DFT results

When Ba8SrCa3N4Bi4 in I4/mmm is calculated with HSE06 (remark: doubtful: it includes the strain energy of another functional's geometry), the mixing energy relative to Ba₂SrNBi and Ba₂CaNBi in the P4/mmm structure is 0.453 meV per atom.